First-principles data

scalar-relativistic LDA gives the isolated neutral Rb–Pd diatomic system (lowest-lying state found, measured from the free-atom dissociation limit) (remark: not checked against measurements) an interaction energy (0.7 Å apart) of 833.6 eV, an interaction energy (0.8 Å apart) of 509.7 eV, an interaction energy (0.9 Å apart) of 308.9 eV, an interaction energy (1 Å apart) of 188.1 eV, an interaction energy (1.1 Å apart) of 116.2 eV and an interaction energy (1.2 Å apart) of 72.60 eV.
scalar-relativistic LDA gives the isolated neutral Ca–Cd diatomic system (lowest-lying state found, measured from the free-atom dissociation limit) (remark: not checked against measurements) an interaction energy (3.25 Å apart) of -0.254 eV.
scalar-relativistic ωB97M-V predicts that the isolated neutral Mg–As diatomic system (lowest-lying state found, measured from the free-atom dissociation limit) (remark: not checked against measurements) has an interaction energy (0.2 Å apart) of 7592.2 eV, an interaction energy (0.25 Å apart) of 4783.5 eV, an interaction energy (0.3 Å apart) of 3132.7 eV, an interaction energy (0.35 Å apart) of 2123.4 eV, an interaction energy (0.4 Å apart) of 1485.5 eV and an interaction energy (0.45 Å apart) of 1073.7 eV.
scalar-relativistic MP2 gives the isolated neutral H–Ar diatomic system (lowest-lying state found, measured from the free-atom dissociation limit) (remark: not checked against measurements) an interaction energy (0.6 Å apart) of 39.98 eV, an interaction energy (0.7 Å apart) of 23.75 eV, an interaction energy (0.8 Å apart) of 14.75 eV, an interaction energy (0.9 Å apart) of 9.742 eV, an interaction energy (1 Å apart) of 6.899 eV and an interaction energy (1.1 Å apart) of 5.103 eV.
scalar-relativistic r2SCAN predicts that the isolated neutral Sc–Te diatomic system (lowest-lying state found, measured from the free-atom dissociation limit) (remark: not checked against measurements) has an interaction energy (0.6 Å apart) of 1048.4 eV, an interaction energy (0.7 Å apart) of 617.8 eV, an interaction energy (0.8 Å apart) of 390.0 eV, an interaction energy (0.9 Å apart) of 258.4 eV, an interaction energy (1 Å apart) of 175.5 eV and an interaction energy (1.1 Å apart) of 119.3 eV.
scalar-relativistic PBE0 gives the isolated neutral Al–Au diatomic system (lowest-lying state found, measured from the free-atom dissociation limit) (remark: not checked against measurements) an interaction energy (1.2 Å apart) of 48.93 eV, an interaction energy (1.3 Å apart) of 30.45 eV, an interaction energy (1.4 Å apart) of 18.57 eV, an interaction energy (1.5 Å apart) of 10.81 eV, an interaction energy (1.6 Å apart) of 5.693 eV and an interaction energy (1.8 Å apart) of 0.068 eV.
scalar-relativistic MP2 predicts that the isolated neutral Si–Mo diatomic system (lowest-lying state found, measured from the free-atom dissociation limit) (remark: not checked against measurements; less sure, as one determinant describes the pair poorly) has an interaction energy (1.3 Å apart) of 25.99 eV.
scalar-relativistic r2SCAN predicts that the isolated neutral B–Ir diatomic system (lowest-lying state found, measured from the free-atom dissociation limit) (remark: not checked against measurements) has an interaction energy (0.2 Å apart) of 6119.8 eV, an interaction energy (0.25 Å apart) of 3744.1 eV, an interaction energy (0.3 Å apart) of 2451.1 eV, an interaction energy (0.35 Å apart) of 1661.4 eV, an interaction energy (0.4 Å apart) of 1153.5 eV and an interaction energy (0.45 Å apart) of 820.9 eV.
scalar-relativistic MP2 predicts that the isolated neutral Sc–Nb diatomic system (lowest-lying state found, measured from the free-atom dissociation limit) (remark: not checked against measurements) has an interaction energy (0.9 Å apart) of 185.3 eV, an interaction energy (1 Å apart) of 115.8 eV, an interaction energy (1.1 Å apart) of 72.22 eV, an interaction energy (1.2 Å apart) of 44.47 eV, an interaction energy (1.3 Å apart) of 26.39 eV and an interaction energy (1.8 Å apart) of -1.136 eV.
scalar-relativistic PBE0 gives the isolated neutral H–Ne diatomic system (lowest-lying state found, measured from the free-atom dissociation limit) (remark: not checked against measurements) an interaction energy (0.25 Å apart) of 168.3 eV, an interaction energy (0.3 Å apart) of 109.5 eV, an interaction energy (0.35 Å apart) of 73.20 eV, an interaction energy (0.4 Å apart) of 50.08 eV, an interaction energy (0.45 Å apart) of 35.04 eV and an interaction energy (0.5 Å apart) of 25.08 eV.
scalar-relativistic r2SCAN predicts that the isolated neutral P–S diatomic system (lowest-lying state found, measured from the free-atom dissociation limit) (remark: not checked against measurements) has an interaction energy (0.4 Å apart) of 1159.7 eV, an interaction energy (0.45 Å apart) of 841.4 eV, an interaction energy (0.5 Å apart) of 621.6 eV, an interaction energy (0.6 Å apart) of 361.0 eV, an interaction energy (0.7 Å apart) of 225.8 eV and an interaction energy (0.8 Å apart) of 149.2 eV.
scalar-relativistic PBE0 gives the isolated neutral Sr–Cd diatomic system (lowest-lying state found, measured from the free-atom dissociation limit) (remark: not checked against measurements) an interaction energy (0.3 Å apart) of 10799.3 eV, an interaction energy (0.35 Å apart) of 7377.1 eV, an interaction energy (0.4 Å apart) of 5188.3 eV, an interaction energy (0.45 Å apart) of 3656.6 eV, an interaction energy (0.5 Å apart) of 2658.7 eV and an interaction energy (0.6 Å apart) of 1521.2 eV.
scalar-relativistic ωB97M-V predicts that an isolated pair of neutral Be and Cu atoms (lowest electronic state found, relative to the separate atoms) (remark: not checked against measurements) has an interaction energy (0.8 Å apart) of 48.32 eV, an interaction energy (0.9 Å apart) of 29.39 eV, an interaction energy (1 Å apart) of 18.38 eV, an interaction energy (1.1 Å apart) of 11.67 eV, an interaction energy (1.2 Å apart) of 7.339 eV and an interaction energy (1.3 Å apart) of 4.420 eV.
scalar-relativistic MP2 gives an isolated pair of neutral F and Cs atoms (lowest electronic state found, relative to the separate atoms) (remark: not checked against measurements) an interaction energy (0.2 Å apart) of 8868.2 eV, an interaction energy (0.25 Å apart) of 5461.5 eV, an interaction energy (0.3 Å apart) of 3617.8 eV, an interaction energy (0.35 Å apart) of 2525.3 eV, an interaction energy (0.4 Å apart) of 1803.8 eV and an interaction energy (0.45 Å apart) of 1304.9 eV.
scalar-relativistic LDA gives an isolated pair of neutral N and Ga atoms (lowest electronic state found, relative to the separate atoms) (remark: not checked against measurements) an interaction energy (0.9 Å apart) of 46.83 eV, an interaction energy (1 Å apart) of 27.02 eV, an interaction energy (1.1 Å apart) of 14.53 eV, an interaction energy (1.2 Å apart) of 6.795 eV, an interaction energy (1.3 Å apart) of 2.163 eV and an interaction energy (1.4 Å apart) of -0.459 eV.
scalar-relativistic CCSD(T) predicts that the isolated neutral B–Xe diatomic system (lowest-lying state found, measured from the free-atom dissociation limit) (remark: not checked against measurements) has an interaction energy (1.2 Å apart) of 31.80 eV, an interaction energy (1.3 Å apart) of 21.53 eV, an interaction energy (1.4 Å apart) of 14.61 eV, an interaction energy (1.5 Å apart) of 9.989 eV, an interaction energy (1.6 Å apart) of 6.903 eV and an interaction energy (1.8 Å apart) of 3.438 eV.
scalar-relativistic CCSD(T) gives an isolated pair of neutral O and Ti atoms (lowest electronic state found, relative to the separate atoms) (remark: not checked against measurements) an interaction energy (0.125 Å apart) of 8875.2 eV, an interaction energy (0.15 Å apart) of 6502.4 eV, an interaction energy (0.2 Å apart) of 3768.5 eV, an interaction energy (0.25 Å apart) of 2344.5 eV, an interaction energy (0.3 Å apart) of 1551.5 eV and an interaction energy (0.35 Å apart) of 1083.8 eV.
scalar-relativistic PBE0 gives the isolated neutral Ti–Te diatomic system (lowest-lying state found, measured from the free-atom dissociation limit) (remark: not checked against measurements) an interaction energy (2 Å apart) of -0.993 eV and an interaction energy (2.2 Å apart) of -2.966 eV.
scalar-relativistic LDA gives the isolated neutral K–Ti diatomic system (lowest-lying state found, measured from the free-atom dissociation limit) (remark: not checked against measurements) an interaction energy (1.1 Å apart) of 53.78 eV, an interaction energy (1.2 Å apart) of 36.03 eV, an interaction energy (1.3 Å apart) of 24.12 eV, an interaction energy (1.4 Å apart) of 15.95 eV, an interaction energy (1.5 Å apart) of 10.36 eV and an interaction energy (1.6 Å apart) of 6.578 eV.
scalar-relativistic MP2 gives an isolated pair of neutral Zn and Os atoms (lowest electronic state found, relative to the separate atoms) (remark: not checked against measurements; lacks spin-orbit coupling, which matters here) an interaction energy (1 Å apart) of 165.1 eV, an interaction energy (1.1 Å apart) of 102.7 eV, an interaction energy (1.2 Å apart) of 64.63 eV, an interaction energy (1.3 Å apart) of 41.32 eV, an interaction energy (1.4 Å apart) of 26.86 eV and an interaction energy (1.5 Å apart) of 17.37 eV.
scalar-relativistic CCSD(T) gives an isolated pair of neutral Au and Pb atoms (lowest electronic state found, relative to the separate atoms) (remark: not checked against measurements; lacks spin-orbit coupling, which matters here) an interaction energy (1.2 Å apart) of 169.8 eV, an interaction energy (1.3 Å apart) of 111.0 eV, an interaction energy (1.4 Å apart) of 71.80 eV, an interaction energy (1.5 Å apart) of 46.20 eV, an interaction energy (1.6 Å apart) of 28.88 eV and an interaction energy (1.8 Å apart) of 10.08 eV.
scalar-relativistic ωB97M-V gives an isolated pair of neutral Rh and Pd atoms (lowest electronic state found, relative to the separate atoms) (remark: not checked against measurements) an interaction energy (1.4 Å apart) of 31.59 eV, an interaction energy (1.5 Å apart) of 19.63 eV, an interaction energy (1.6 Å apart) of 11.83 eV, an interaction energy (1.8 Å apart) of 3.532 eV, an interaction energy (2 Å apart) of 0.474 eV and an interaction energy (2.2 Å apart) of -0.464 eV.
scalar-relativistic CCSD(T) gives the isolated neutral Be–S diatomic system (lowest-lying state found, measured from the free-atom dissociation limit) (remark: not checked against measurements) an interaction energy (0.8 Å apart) of 49.51 eV, an interaction energy (0.9 Å apart) of 33.38 eV, an interaction energy (1 Å apart) of 21.50 eV, an interaction energy (1.1 Å apart) of 12.61 eV, an interaction energy (1.2 Å apart) of 6.331 eV and an interaction energy (1.3 Å apart) of 2.158 eV.
scalar-relativistic ωB97M-V gives an isolated pair of neutral O and Sr atoms (lowest electronic state found, relative to the separate atoms) (remark: not checked against measurements) an interaction energy (0.15 Å apart) of 10078.9 eV, an interaction energy (0.2 Å apart) of 5886.5 eV, an interaction energy (0.25 Å apart) of 3778.6 eV, an interaction energy (0.3 Å apart) of 2495.7 eV, an interaction energy (0.35 Å apart) of 1701.6 eV and an interaction energy (0.4 Å apart) of 1197.6 eV.